Formula; Symmetry; System; Method; Remark; Substitution energy [eV]
LiMnPO5; P-1; N substituting for P, 1 in 4; r²SCAN+rVV10; -; 10.03
Cd6HgS4Se3; #160; cadmium-site zinc (site 4 of 6), site fraction 1/18; HSE06; doubtful: it includes the strain energy of another functional's geometry; -0.28
LiNbO3-type lithium metatantalate; -; lithium-site ruthenium, site fraction 1/8; PET-OMat-S (machine-learned potential); -; 5.09
Yb3Si5; #157; silicon-site tin (3-fold site), site fraction 1/15; mBEEF; doubtful: it includes the strain energy of another functional's geometry; -0.21
Al5NAs3Sb; Cm; Te substituting for As (site 1 of 3), 1 in 18; HSE06; doubtful: it includes the strain energy of another functional's geometry; 0.54
HfZrSn2Se8; #164; selenium-site arsenic (site 2 of 4), site fraction 1/24; PET-OMat-S+D3(BJ) (machine-learned potential); -; 1.48
Sc3Sb2Te; #12; antimony-site manganese, site fraction 1/10; r2SCAN; -; 4.86
SnSi2N4; #9; nitrogen-site oxygen (site 2 of 4), site fraction 1/16; vdW-DF-cx; doubtful: it includes the strain energy of another functional's geometry; -0.94
Ca2GeSiN4; #82; silicon-site boron, site fraction 1/4; PBEsol; -; 3.39
CaGa4O7; #15; gallium-site rhenium (site 2 of 2), site fraction 1/8; PBEsol; -; 4.96
Ti7GaN2; #225; nitrogen-site oxygen, site fraction 1/8; r²SCAN+D3(BJ)-ATM; -; -1.72
Sc5Sb3S; #162; sulfur-site chlorine, site fraction 1/6; optB88-vdW; doubtful: it includes the strain energy of another functional's geometry; 0.84
Sr2Rh2GeSi; #99; strontium-site calcium (next to 4 Rh and 4 Si), site fraction 1/8; SevenNet-0 (machine-learned potential); doubtful: it relaxed to a cell whose proportions differ from the given one's by over 8%; -0.21
AgZnGa; I4mm; Al substituting for Zn, 1 in 9; SOGGA11; doubtful: it includes the strain energy of another functional's geometry; 0.02
PdTe2; P-3m1; Ag substituting for Pd, 1 in 9; r²SCAN+rVV10; doubtful: it includes the strain energy of another functional's geometry; 1.16
Ge4SiC; #119; germanium-site aluminum (next to 2 C and 2 Ge), site fraction 1/20; PBEsol; -; -0.64